| Formula | Symmetry | Theory | Remark | Result |
|---|---|---|---|---|
| In2Ga3As3S3 | Pmm2 | r2SCAN+SOC | - | equilibrium electron-hole pair density of the undoped crystal at 900 K 1.4e+16 cm^-3 |
| BaPt2P3 | P21/c | HSE06+SOC | - | equilibrium electron-hole pair density of the undoped crystal at room temperature 2.9e+15 cm^-3; equilibrium electron-hole pair density of the undoped crystal at 600 K 9.4e+17 cm^-3; equilibrium electron-hole pair density of the undoped crystal at 900 K 9.7e+18 cm^-3 |
| Hg3SeS2 | Cc | r2SCAN+SOC | The undoped crystal's own electrons and holes change the coefficient by 10 μV/K or more up to 10¹⁹ per cm³ at 300 K, up to 10²⁰ at 600 K and up to 10²⁰ at 900 K, and the second set's often at heavier doping and lower temperature too. Those values, of which some even have their sign reversed, hang on the overlap, and on giving electrons and holes the same relaxation time. r2SCAN can close a real gap | equilibrium electron-hole pair density of the undoped crystal at room temperature 2.4e+18 cm^-3; equilibrium electron-hole pair density of the undoped crystal at 600 K 8.1e+18 cm^-3; equilibrium electron-hole pair density of the undoped crystal at 900 K 1.8e+19 cm^-3 |
| Ag9GaS6 | P1 | r2SCAN+SOC | The undoped crystal's own electrons and holes change the coefficient by 10 μV/K or more up to 10¹⁹ per cm³ at 600 K and up to 10²⁰ at 900 K, and the second set's often at heavier doping and lower temperature too. Those values, of which some even have their sign reversed, hang on the gap, and on giving electrons and holes the same relaxation time. r2SCAN usually makes a gap too narrow. HSE06 gives these bands a gap of 0.89 eV | equilibrium electron-hole pair density of the undoped crystal at room temperature 7.6e+15 cm^-3; equilibrium electron-hole pair density of the undoped crystal at 600 K 8.7e+17 cm^-3; equilibrium electron-hole pair density of the undoped crystal at 900 K 5.8e+18 cm^-3 |
| copper(I) phosphate (Cu3PO4) | P-43m | r2SCAN+SOC | The undoped crystal's own electrons and holes change the coefficient by 10 μV/K or more up to 10²¹ per cm³ at 300 K, up to 10²¹ at 600 K and up to 10²¹ at 900 K, and the second set's often at heavier doping and lower temperature too. Those values, of which some even have their sign reversed, hang on the overlap, and on giving electrons and holes the same relaxation time. r2SCAN can close a real gap. HSE06 gives these bands a gap of 1.15 eV | equilibrium electron-hole pair density of the undoped crystal at room temperature 3.6e+20 cm^-3; equilibrium electron-hole pair density of the undoped crystal at 600 K 4.4e+20 cm^-3; equilibrium electron-hole pair density of the undoped crystal at 900 K 5.6e+20 cm^-3 |
| 2H-MoS2 | P63/mmc | HSE06+SOC | - | equilibrium electron-hole pair density of the undoped crystal at 900 K 2e+16 cm^-3 |
| BaCaAs2 | P-62m | r2SCAN+SOC | The undoped crystal's own electrons and holes change the coefficient by 10 μV/K or more up to 10¹⁹ per cm³ at 300 K, up to 10²⁰ at 600 K and up to 10²⁰ at 900 K, and the second set's often at heavier doping and lower temperature too. Those values, of which some even have their sign reversed, hang on the gap, and on giving electrons and holes the same relaxation time. r2SCAN usually makes a gap too narrow. HSE06 gives these bands a gap of 0.46 eV | equilibrium electron-hole pair density of the undoped crystal at room temperature 8.1e+17 cm^-3; equilibrium electron-hole pair density of the undoped crystal at 600 K 1.3e+19 cm^-3; equilibrium electron-hole pair density of the undoped crystal at 900 K 4.8e+19 cm^-3 |
| HfAuIn | F-43m | r2SCAN+SOC | The undoped crystal's own electrons and holes change the coefficient by 10 μV/K or more up to 10¹⁹ per cm³ at 600 K and up to 10²⁰ at 900 K, and the second set's often at heavier doping and lower temperature too. Those values, of which some even have their sign reversed, hang on the gap, and on giving electrons and holes the same relaxation time. HSE06 gives these bands a gap of 0.51 eV | equilibrium electron-hole pair density of the undoped crystal at room temperature 1.5e+16 cm^-3; equilibrium electron-hole pair density of the undoped crystal at 600 K 2.4e+18 cm^-3; equilibrium electron-hole pair density of the undoped crystal at 900 K 1.7e+19 cm^-3 |
| Pd2As | Cmc2_1 | HSE06+SOC | - | equilibrium electron-hole pair density of the undoped crystal at room temperature 1.1e+21 cm^-3; equilibrium electron-hole pair density of the undoped crystal at 600 K 1.2e+21 cm^-3; equilibrium electron-hole pair density of the undoped crystal at 900 K 1.3e+21 cm^-3 |
| LuB2C2 | P4/mbm | HSE06+SOC | - | equilibrium electron-hole pair density of the undoped crystal at room temperature 3.8e+21 cm^-3; equilibrium electron-hole pair density of the undoped crystal at 600 K 3.8e+21 cm^-3; equilibrium electron-hole pair density of the undoped crystal at 900 K 3.9e+21 cm^-3 |
| zirconium monobromide (ZrBr) | R-3m | HSE06+SOC | - | equilibrium electron-hole pair density of the undoped crystal at room temperature 1.4e+19 cm^-3; equilibrium electron-hole pair density of the undoped crystal at 600 K 9.1e+19 cm^-3; equilibrium electron-hole pair density of the undoped crystal at 900 K 1.9e+20 cm^-3 |
| cuprous oxide (Cu2O) | P2_1/m | HSE06+SOC | - | equilibrium electron-hole pair density of the undoped crystal at room temperature 4.5e+15 cm^-3; equilibrium electron-hole pair density of the undoped crystal at 600 K 4.3e+17 cm^-3; equilibrium electron-hole pair density of the undoped crystal at 900 K 2.6e+18 cm^-3 |
| PrPdP | P63/mmc | r2SCAN+SOC | The undoped crystal's own electrons and holes change the coefficient by 10 μV/K or more up to 10²¹ per cm³ at 300 K, up to 10²¹ at 600 K and up to 10²¹ at 900 K, and the second set's often at heavier doping and lower temperature too. Those values, of which some even have their sign reversed, hang on the overlap, and on giving electrons and holes the same relaxation time. r2SCAN can close a real gap. In the DFT code and without spin-orbit coupling, HSE06 gives these bands no gap | equilibrium electron-hole pair density of the undoped crystal at room temperature 1.4e+21 cm^-3; equilibrium electron-hole pair density of the undoped crystal at 600 K 1.4e+21 cm^-3; equilibrium electron-hole pair density of the undoped crystal at 900 K 1.6e+21 cm^-3 |
| ZnIn2Te2S2 | P1 | r2SCAN+SOC | - | equilibrium electron-hole pair density of the undoped crystal at 900 K 7.9e+15 cm^-3 |
| CaRh2B2 | Fddd | HSE06+SOC | - | equilibrium electron-hole pair density of the undoped crystal at room temperature 6.9e+20 cm^-3; equilibrium electron-hole pair density of the undoped crystal at 600 K 7.3e+20 cm^-3; equilibrium electron-hole pair density of the undoped crystal at 900 K 8.1e+20 cm^-3 |
| RbYTe2 | P63/mmc | r2SCAN+SOC | - | equilibrium electron-hole pair density of the undoped crystal at 900 K 1.8e+16 cm^-3 |
| 3R-zirconium dichloride | R3m | r2SCAN+SOC | The undoped crystal's own electrons and holes change the coefficient by 10 μV/K or more up to 10¹⁸ per cm³ at 900 K, and the second set's often at heavier doping and lower temperature too. Those values hang on the gap, and on giving electrons and holes the same relaxation time. r2SCAN usually makes a gap too narrow. HSE06 gives these bands a gap of 1.36 eV | equilibrium electron-hole pair density of the undoped crystal at 600 K 1.8e+16 cm^-3; equilibrium electron-hole pair density of the undoped crystal at 900 K 8.6e+17 cm^-3 |
| SmCuPb | P6_3mc | r2SCAN+SOC | The undoped crystal's own electrons and holes change the coefficient by 10 μV/K or more up to 10²⁰ per cm³ at 300 K, up to 10²⁰ at 600 K and up to 10²¹ at 900 K, and the second set's often at heavier doping and lower temperature too. Those values, of which some even have their sign reversed, hang on the overlap, and on giving electrons and holes the same relaxation time. r2SCAN can close a real gap. In the DFT code and without spin-orbit coupling, HSE06 gives these bands no gap | equilibrium electron-hole pair density of the undoped crystal at room temperature 3.2e+20 cm^-3; equilibrium electron-hole pair density of the undoped crystal at 600 K 3.5e+20 cm^-3; equilibrium electron-hole pair density of the undoped crystal at 900 K 4.1e+20 cm^-3 |
| hexagonal tungsten disilicide | P6_222 | r2SCAN+SOC | The undoped crystal's own electrons and holes change the coefficient by 10 μV/K or more up to 10¹⁹ per cm³ at 300 K, up to 10²⁰ at 600 K and up to 10²⁰ at 900 K, and the second set's often at heavier doping and lower temperature too. Those values, of which some even have their sign reversed, hang on the gap, and on giving electrons and holes the same relaxation time. HSE06 gives these bands a gap of 0.41 eV | equilibrium electron-hole pair density of the undoped crystal at room temperature 3e+18 cm^-3; equilibrium electron-hole pair density of the undoped crystal at 600 K 2.4e+19 cm^-3; equilibrium electron-hole pair density of the undoped crystal at 900 K 7.5e+19 cm^-3 |
| Ag4CdSi2S7 | Cc | r2SCAN+SOC | - | equilibrium electron-hole pair density of the undoped crystal at 900 K 1.6e+15 cm^-3 |
| Sc2O2Te | I4/mmm | r2SCAN+SOC | The undoped crystal's own electrons and holes change the coefficient by 10 μV/K or more up to 10¹⁹ per cm³ at 600 K and up to 10²⁰ at 900 K, and the second set's often at heavier doping and lower temperature too. Those values hang on the gap, and on giving electrons and holes the same relaxation time. r2SCAN usually makes a gap too narrow. HSE06 gives these bands a gap of 0.55 eV | equilibrium electron-hole pair density of the undoped crystal at room temperature 1.2e+17 cm^-3; equilibrium electron-hole pair density of the undoped crystal at 600 K 9.3e+18 cm^-3; equilibrium electron-hole pair density of the undoped crystal at 900 K 4.6e+19 cm^-3 |
| pyrite-type PdN2 | Pa-3 | HSE06+SOC | - | equilibrium electron-hole pair density of the undoped crystal at room temperature 3e+18 cm^-3; equilibrium electron-hole pair density of the undoped crystal at 600 K 4.2e+19 cm^-3; equilibrium electron-hole pair density of the undoped crystal at 900 K 1.5e+20 cm^-3 |
| HfTi2Pd4Sb4 | I-42m | r2SCAN+SOC | The undoped crystal's own electrons and holes change the coefficient by 10 μV/K or more up to 10¹⁸ per cm³ at 600 K and up to 10¹⁹ at 900 K, and the second set's often at heavier doping and lower temperature too. Those values hang on the gap, and on giving electrons and holes the same relaxation time | equilibrium electron-hole pair density of the undoped crystal at 600 K 2.7e+17 cm^-3; equilibrium electron-hole pair density of the undoped crystal at 900 K 6.2e+18 cm^-3 |
| CuHg2GaS4 | I-4 | r2SCAN+SOC | The undoped crystal's own electrons and holes change the coefficient by 10 μV/K or more up to 10¹⁸ per cm³ at 300 K, up to 10²⁰ at 600 K and up to 10²⁰ at 900 K, and the second set's often at heavier doping and lower temperature too. Those values, of which some even have their sign reversed, hang on the gap, and on giving electrons and holes the same relaxation time. r2SCAN usually makes a gap too narrow. HSE06 gives these bands a gap of 0.97 eV | equilibrium electron-hole pair density of the undoped crystal at room temperature 1.6e+17 cm^-3; equilibrium electron-hole pair density of the undoped crystal at 600 K 2.5e+18 cm^-3; equilibrium electron-hole pair density of the undoped crystal at 900 K 9.4e+18 cm^-3 |
| CuGaTeSe | Cc | HSE06+SOC | - | equilibrium electron-hole pair density of the undoped crystal at 900 K 7.3e+15 cm^-3 |
| CaPdBN | P4/nmm | r2SCAN+SOC | The undoped crystal's own electrons and holes change the coefficient by 10 μV/K or more up to 10²⁰ per cm³ at 300 K, up to 10²¹ at 600 K and up to 10²¹ at 900 K, and the second set's often at heavier doping and lower temperature too. Those values, of which some even have their sign reversed, hang on the overlap, and on giving electrons and holes the same relaxation time. r2SCAN can close a real gap. HSE06 gives these bands no gap | equilibrium electron-hole pair density of the undoped crystal at room temperature 2.3e+20 cm^-3; equilibrium electron-hole pair density of the undoped crystal at 600 K 3.2e+20 cm^-3; equilibrium electron-hole pair density of the undoped crystal at 900 K 4.5e+20 cm^-3 |
| HfBe5 | P6/mmm | HSE06+SOC | - | equilibrium electron-hole pair density of the undoped crystal at room temperature 2.1e+21 cm^-3; equilibrium electron-hole pair density of the undoped crystal at 600 K 2.1e+21 cm^-3; equilibrium electron-hole pair density of the undoped crystal at 900 K 2.3e+21 cm^-3 |
| NbGa3 | I4/mmm | r2SCAN+SOC | The undoped crystal's own electrons and holes change the coefficient by 10 μV/K or more up to 10²¹ per cm³ at 300 K, up to 10²¹ at 600 K and up to 10²¹ at 900 K, and the second set's often at heavier doping and lower temperature too. Those values, of which some even have their sign reversed, hang on the overlap, and on giving electrons and holes the same relaxation time. HSE06 gives these bands no gap | equilibrium electron-hole pair density of the undoped crystal at room temperature 5e+20 cm^-3; equilibrium electron-hole pair density of the undoped crystal at 600 K 5.7e+20 cm^-3; equilibrium electron-hole pair density of the undoped crystal at 900 K 6.7e+20 cm^-3 |
| Ba2GeTe2S2 | P21/m | r2SCAN+SOC | The undoped crystal's own electrons and holes change the coefficient by 10 μV/K or more up to 10¹⁸ per cm³ at 900 K, and the second set's often at heavier doping and lower temperature too. Those values hang on the gap, and on giving electrons and holes the same relaxation time. r2SCAN usually makes a gap too narrow. HSE06 gives these bands a gap of 1.49 eV | equilibrium electron-hole pair density of the undoped crystal at 600 K 1.4e+15 cm^-3; equilibrium electron-hole pair density of the undoped crystal at 900 K 9.8e+16 cm^-3 |
| CaMg5Bi4 | P-3m1 | HSE06+SOC | - | equilibrium electron-hole pair density of the undoped crystal at room temperature 1.3e+19 cm^-3; equilibrium electron-hole pair density of the undoped crystal at 600 K 3.4e+19 cm^-3; equilibrium electron-hole pair density of the undoped crystal at 900 K 6.3e+19 cm^-3 |
| LiBaSb | P6_3/mmc | r2SCAN+SOC | The undoped crystal's own electrons and holes change the coefficient by 10 μV/K or more up to 10¹⁸ per cm³ at 900 K, and the second set's often at heavier doping and lower temperature too. Those values hang on the gap, and on giving electrons and holes the same relaxation time. r2SCAN usually makes a gap too narrow. HSE06 gives these bands a gap of 1.04 eV | equilibrium electron-hole pair density of the undoped crystal at 600 K 9.3e+15 cm^-3; equilibrium electron-hole pair density of the undoped crystal at 900 K 3.4e+17 cm^-3 |
| GeSb4S7 | P21/m | r2SCAN+SOC | The undoped crystal's own electrons and holes change the coefficient by 10 μV/K or more up to 10¹⁸ per cm³ at 900 K, and the second set's often at heavier doping and lower temperature too. Those values hang on the gap, and on giving electrons and holes the same relaxation time. r2SCAN usually makes a gap too narrow. HSE06 gives these bands a gap of 1.58 eV | equilibrium electron-hole pair density of the undoped crystal at 600 K 6.3e+14 cm^-3; equilibrium electron-hole pair density of the undoped crystal at 900 K 6.9e+16 cm^-3 |